DFT results

Crystal & Space group & Case & Method & Remark & Result \\
\hline
free-standing (110) slab of monoclinic (P21/c) ZrO$_2$ with 8 cation layers & - & with 3 adsorbed HCl per face in a 39 Å² surface unit cell & LDA on r2SCAN+rVV10 geometries & not checked against measurements; sensitive to the arrangement of H & absolute vacuum-level difference between the two surfaces 0.00 eV \\
amorphous InGaZnO_x (In/Ga/Zn molar ratio 1/1/4) & - & O atom (bonded to 4 Zn; 3.06 Å from the defect) at an O vacancy holding one H (charge +1; as H on metal; the missing O was bonded to 1 In and 2 Zn; nearest metals Zn at 1.8 Å, In at 2.0 Å, Zn at 3.0 Å, Zn at 3.1 Å and Ga at 3.1 Å) & DFT-r2SCAN & not checked against measurements; a learned potential made the glass; without the cell's charged background, about 0.2 eV higher per unit of positive charge; with the core hole its sign may differ & O 1s binding energy shift in the initial-state approximation, relative to the O mean in the pristine film 0.02 eV; initial-state O 1s core-level binding energy shift relative to the same atom in the defect-free structure 0.12 eV \\
amorphous SiO$_2$ surface at a coverage of 4.1 OH per nm² & - & Al atom (bonded to H and 2 C, and to O of the surface) of intact adsorbed AlHMe2, adsorbed at a surface density of 0.69 × 10¹⁴ per cm² & r2SCAN+rVV10 & one small patch, and a learned potential made the glass; the surface is metastable, as it has a lower form; at best metastable, as a reacted form is lower & d(Al–H) 1.65 angstrom; smallest bonded Al–C distance 1.95 angstrom; largest bond length d(Al–C) 1.96 angstrom; adsorbate–surface Al–O bond length 1.97 angstrom; height above the topmost non-hydrogen atom of the adsorbate-free surface 1.6 angstrom \\
reaction Al(N(CH3)2)(iPr-amd)* → Al(N(CH3)2)* + iPr-amd* on Al/Co-terminated CoAl(110) & - & iPr-amd: N,N'-diisopropylacetamidinate & harmonic transition-state theory on optB88-vdW//rev-vdW-DF2 & the same calculation in rev-vdW-DF2 missed its lab check on barriers; the program warned about an electronic state & log10(k$_1$/s⁻¹), forward step, T = 200 °C 0.8; log10(k$_1$/s⁻¹), forward step, T = 300 °C 2.9; log10(k$_1$/s⁻¹), forward step, T = 400 °C 4.3; log10 k$_b$ (s⁻¹ per site, unit coverages) at 300 °C 8.1 \\
Si2N2O & Cmc21 & interstitial H, charge +1, C1 symmetry, local vibrational mode: the only one, mainly a stretch of N-H & HSE06 at r2SCAN's lattice & - & wave number within the harmonic approximation 3313 cm-1 \\
wurtzite AlN with 16.7% Zn and 16.7% Ti on the cation sublattice & - & (0001)-oriented film at +2% biaxial strain, single Al$_{32}$Zn$_8$Ti$_8$N$_{48}$ special quasirandom structure, monodomain & DFT-r2SCAN & the same calculation in r2SCAN+rVV10 missed its lab check & effective thin-film piezoelectric coefficient d$_{33}$,f (substrate-clamped, along the surface normal) 8.80 pm/V \\
the aqueous equilibrium [ZrF(OH)(H2O)6]²⁺ + HF ⇌ [ZrF2(H2O)6]²⁺ + H2O & - & - & LC-ωPBE-D3(BJ)/SMD//B3LYP-D4 with no outer waters & not checked against measurements, and ωB97M-V/SMD's mean absolute error on binding constants is 8.1 log units & decimal logarithm of the equilibrium constant K at 25 °C 10.0 \\
gas-phase reaction Ge(OEt)2 → GeH(OEt) + MeCHO & - & - & ωB97M-V//PBE0-D3(BJ) & not checked against measurements & molar enthalpy of reaction, Δ_rH_m, at 298 K 168.3 kJ/mol; reaction Gibbs free energy at 298 K and 1 bar 116 kJ/mol; reaction Gibbs free energy at 500 K and 1 bar 79 kJ/mol; reaction Gibbs free energy at 700 K and 1 bar 41 kJ/mol \\
gaseous SiF3(OSiH3)⁻ & - & doublet, anion of: trifluoro(siloxy)silane & ωB97X-D3(BJ) & the ion is at best metastable & center-to-ligand d$_{min}$(Si–F) 1.636 angstrom; longest center-to-ligand Si–F distance 1.680 angstrom; Si–O interatomic distance (central atom to ligand) 1.746 angstrom; smallest F-Si-F angle (at the central atom) 95 degrees; largest F-Si-F angle (at the central atom) 104 degrees; smallest F-Si-O angle (at the central atom) 96 degrees \\
gaseous RuCp(dmpd)⁻ & - & rearranged, anion of: (cyclopentadienyl)(2,4-dimethylpentadienyl)ruthenium & ωB97M-V//ωB97X-D3(BJ) & the ion is at best metastable & multiplicity of the electronic ground state 2 \\
step in which adsorbed CH$_2$CHCH and adsorbed O react to give adsorbed CH$_2$CHC and adsorbed OH on Ir(211) & - & - & rev-vdW-DF2 & this method missed its lab check; a much lower path may exist & activation barrier with respect to the separately adsorbed reactants 1.89 eV \\
Hf$_{0.5}$Zr$_{0.5}$O$_2$ in the polar orthorhombic Pca2_1 structure with La replacing 6.25% and Si replacing 3.12% of the cations, charge-balanced by vacancies on 1.56% of the O sites & - & cell relaxed to zero stress, single Zr$_{15}$Hf$_{14}$La$_2$SiO$_{63}$ SQS, lowest-energy polarization inversion path found with no imposed uniformity, 32 f.u. & DFT-PBEsol & not checked against measurements & ΔE$_{sw}$ (switching barrier) 15.1 meV per formula unit \\